| Crystal | Symmetry | System | Functional | Remark | Isotropic ¹⁸¹Ta hyperfine coupling a [MHz] |
|---|---|---|---|---|---|
| ordered Hf0.5Zr0.5O2 | Pc, #7 | tantalum substituting for hafnium, polar orthorhombic phase, Hf and Zr in alternate (001) planes, charge -2, spin 1/2, about C1 symmetry, nucleus: Ta with 6 O at 2.06 to 2.36 Å, part of the defect and with the most spin | hybrid DFT (HSE06) | transition-metal guests' couplings missed their lab check; this charge is never the stable one; much of the isotropic part may be the PAW potential's error; the PAW potential made test molecules' isotropic parts too large; the orbital term is left out, and may be large; the isotropic part lacks core polarization; in a test radical the isotropic part was over 25% off the all-electron value | -201 |
| o-HfO2 | Pca2_1, #29 | hydrogen in an interstitial position paired with tantalum substituting for hafnium, charge -1, spin 1/2, about C1 symmetry, nucleus: Ta with 1 H at 1.82 Å and 7 O at 2.02 to 2.73 Å, part of the defect and with the most spin | hybrid DFT (HSE06) | transition-metal guests' couplings missed their lab check; much of the isotropic part may be the PAW potential's error; the PAW potential made test molecules' isotropic parts too large; the electron may be partly the host's own; the orbital term is left out, and may be large; the isotropic part lacks core polarization; in a test radical the isotropic part was over 25% off the all-electron value | -343 |